First-principles data

Within r2SCAN, a Hf-site vacancy in monoclinic hafnium oxide (#14) (spin magnetic moments of 0 and 1 μB in charge states 0 and -1, respectively) (remark: a lower electronic state was found; the carrier changes its orbital on the way; one vibration describes it poorly; the host also self-traps holes; such barriers missed their lab check, and real ones can be far lower) is found to have a ΔE<sub>b</sub> for hole capture, q = -1 (classical, from potential energy curves along the configuration coordinate) of 0.10 eV.